hexagonal AlTi2B6 (space group P6/mmm, No. 191) / r2SCAN / ρ: 4.07 g/cm³ / energy relative to competing phases: 41 meV per atom / crystal binding energy relative to isolated atoms: 6.29 eV atom⁻¹ / DOS at EF: 0.16 per eV per atom
Cu7Ag (space group Fm-3m) / r2SCAN / ρ: 9.38 g/cm³ / energy relative to competing phases: 71 meV per atom / crystal binding energy relative to isolated atoms: 3.70 eV atom⁻¹ / DOS at EF: 0.28 per eV per atom
Fe5Pd (space group Cmmm) / r2SCAN / ρ: 8.54 g/cm³ / energy relative to competing phases: 23 meV per atom / crystal binding energy relative to isolated atoms: 4.59 eV atom⁻¹ / DOS at EF: 0.41 per eV per atom
InGeO3 (space group P-31m) / r2SCAN / ρ: 5.35 g/cm³ / energy relative to competing phases: 84 meV per atom / crystal binding energy relative to isolated atoms: 4.60 eV atom⁻¹
orthorhombic CuPd5Mg2 (space group Pbam, No. 55) / r2SCAN / ρ: 9.06 g/cm³ / energy relative to competing phases: 14 meV per atom / crystal binding energy relative to isolated atoms: 3.94 eV atom⁻¹ / DOS at EF: 0.46 per eV per atom
monoclinic Lu2CaTe4 (space group P2/m, No. 10) / r2SCAN / ρ: 6.35 g/cm³ / energy relative to competing phases: 9 meV per atom / crystal binding energy relative to isolated atoms: 4.49 eV atom⁻¹; vs experimental value: Lu2CaTe4 (rhombohedral): density 6.42 g/cm³
monoclinic CdCu8Sr15O24 (space group C2, No. 5) / r2SCAN+U / ρ: 5.59 g/cm³ / energy relative to competing phases: 11 meV per atom
tetragonal RuNb (space group P4/mmm, No. 123) / r2SCAN / ρ: 10.19 g/cm³ / energy relative to competing phases: 94 meV per atom / crystal binding energy relative to isolated atoms: 6.58 eV atom⁻¹ / DOS at EF: 1.14 per eV per atom